Computed values

Lu₄PO₄Cl in C2/m, no. 12 | SevenNet-0 (machine-learned potential) | minimum optical phonon frequency ω_min at the Γ point (imaginary modes negative) -50.27 cm⁻¹
B1 zinc(II) oxide, +4.5% biaxial strain in (001), no Poisson relaxation | PBE+D3(BJ) | total energy per atom referenced to zero strain 41.10 meV per atom | avg. in-plane stress (+ = tension) 13.01 GPa
LaScAl2O6 in R3 | PBEsol | E_form -3.36 eV per atom
Hf₂SiMoN₄ in P4mm, no. 99 | PET-OMat-S (machine-learned potential) | E_form -0.91 eV per atom